DFT results

We ran rev-vdW-DF2 on WPbS2Te2 (space group No. 156) and found that its lattice constant a is 3.276 Å, its lattice constant c is 15.56 Å, its density is 8.157 g/cm³ and its mean distance to the nearest neighbour is 2.858 Å. We ran MACE-MPA-0 (machine-learned potential) on GaAlO3 (space group R3m) (-0.8% biaxial strain in the (11-20) plane) and found that its energy relative to the unstrained cell is 1.243 meV/atom and its mean in-plane stress, positive in tension is -2.541 GPa. We ran SCAN on GaScN2 (space group No. 166) (on the lattice of ScInN2) and found that its calculated band gap is 1.86 eV. We ran PW91 on Zn3CdMgS5 (space group No. 160) and found that its mean electron effective mass is 0.17 m_e.